Computed values

CaSi [Cmcm], Ca-Si divacancy
functional: RPBE
remark: the same calculation in r2SCAN missed its lab check on diffusion in compounds; uses lower magnetic states in which it wasn't relaxed
migration energy along the c axis: 1.19 eV
defect formation energy plus migration barrier along the c axis, stoichiometric crystal at 300 °C: 3.07 eV

Rh adatom on fcc Rh(111), ideal bulk-truncated surface
functional: RPBE
remark: the same calculation in r2SCAN missed its lab check
energy barrier to migration: 0.17 eV
activation energy of diffusion, formation plus migration: 1.45 eV

diffusion of the Si self-interstitial along the coincidence interface of tetragonal MoSi2(110) with Ru(0001), matched at 7:19 surface cells, rotated by 4.2°, Ru strained by 1.6% and 1.3%
functional: RPBE
remark: the same calculation in r2SCAN missed its lab check; an idealized interface; metastable, as the host can rebuild around the defect; the defect probably lies lower away from the interface
Em along [-111]: 1.02 eV
migration energy in the plane, orthogonal to [-111]: 1.02 eV
lowest activation energy for migration along the boundary minus that in the bulk: 0.64 eV
migration barrier in the easiest direction minus the bulk's, plus the segregation energy: -2.61 eV

NiAl [Pm-3m], Ni on Al's site paired with one Al vacancy
functional: RPBE
remark: the same calculation in r2SCAN missed its lab check on diffusion in compounds; its lowest form is Ni vacancy plus 2 × Ni on Al's site
E_mig: 1.82 eV
diffusion activation energy Q, E_f + Em, stoichiometric composition at 300 °C: 3.43 eV
energy of the migration saddle point above the unreconstructed defect configuration: 1.31 eV

vacancy left by removing one Al atom from the Al/Rh-terminated (211) surface of CsCl-type RhAl, ideal bulk-truncated surface
functional: r2SCAN
remark: this method missed its lab check on pure metals' adatoms; this ideal face wouldn't be stable in equilibrium
migration barrier parallel to [01-1]: 1.66 eV
E_f + Em, diffusion ∥ [01-1], stoichiometric, 300 °C: 2.89 eV
Em⊥, migration barrier perpendicular to the [01-1] direction: 2.91 eV
activation energy for diffusion perpendicular to [01-1] (formation + migration), stoichiometric crystal at 300 °C: 4.14 eV

Al_ad on Al-terminated Ru2Al3(001) (Os2Al3 type), unreconstructed, termination with the lowest surface energy
functional: r2SCAN
remark: this method missed its lab check on pure metals' adatoms; uses lower magnetic states in which it wasn't relaxed
energy barrier to migration: 0.25 eV
Q (E_f + Em) for the stoichiometric crystal at 300 °C: 2.32 eV

single nickel adatom on the nickel/silicon-terminated (010) face of MnP-structured NiSi, ideal bulk-truncated surface
functional: RPBE
remark: the same calculation in r2SCAN missed its lab check on pure metals' adatoms; its lowest form is Si vacancy plus Si on Ni's site plus 2 × Ni adatom; this ideal face wouldn't be stable in equilibrium
migration barrier parallel to [100]: 0.73 eV
E_saddle (along [100], relative to the unreconstructed defect): 0.62 eV
Em⊥, migration barrier perpendicular to the [100] direction: 0.93 eV
saddle-point energy for hopping across [100], referenced to the unreconstructed defect: 0.81 eV

diffusion of the Mo vacancy along the coincidence interface of tetragonal MoSi2(110) with N-terminated wurtzite AlN(000-1), matched at 4:9 surface cells, rotated by 0.1°, AlN strained by -2.8% and -3.1%
functional: PBEsol
remark: the same calculation in r2SCAN missed its lab check; an idealized interface
Em along [-111]: 2.42 eV
migration energy in the plane, orthogonal to [-111]: 2.42 eV
lowest activation energy for migration along the boundary minus that in the bulk: -3.20 eV
migration barrier in the easiest direction minus the bulk's, plus the segregation energy: -5.44 eV

beta-Si3N4, diffusion of interstitial Pd, path: the lowest for long-range travel along one line, charge 0
functional: r2SCAN
remark: not checked against measurements
E_mig: 0.27 eV
migration volume (positive if pressure raises the barrier): 0.1 Å^3
biaxial strain sensitivity of the activation energy for migration, (001) plane, tension positive: -24 meV/%
strain coefficient of the migration energy under uniaxial tension along [100]: -7 meV/%

diffusion of the Al vacancy in bulk CsCl-type RuAl
functional: RPBE
remark: not checked against measurements; not relaxed in its magnetic state
E_mig: 2.48 eV

MoSi2 [I4/mmm], Ge migration by the vacancy mechanism, on Si's site, paired with a vacancy of Si
functional: r2SCAN
remark: not checked against measurements; activation energies built on it missed their lab check
in-plane migration barrier, (001) plane: 0.72 eV
Em (3D), upper bound: 1.52 eV
peak energy of the highest impurity–vacancy exchange step, measured from the most strongly bound impurity–vacancy pair: 0.48 eV

zinc-blende SiC, diffusion of interstitial N, path: the lowest for long-range travel, charge +1
functional: r2SCAN
remark: a change of spin could lower the barrier; not checked against measurements
E_mig: 2.71 eV
migration volume (positive if pressure raises the barrier): -1.4 Å^3
strain derivative of the migration barrier for biaxial strain in the (001) plane (tensile positive), minimum over orientations: -58 meV/%
highest slope of migration energy vs. tensile biaxial strain in the (001) plane among hop orientations: 197 meV/%
minimum strain derivative of the migration barrier over orientations, uniaxial stress along [110] (tensile strain positive): -64 meV/%
highest change in migration barrier per unit tensile strain over all orientations, uniaxial stress along [110]: 137 meV/%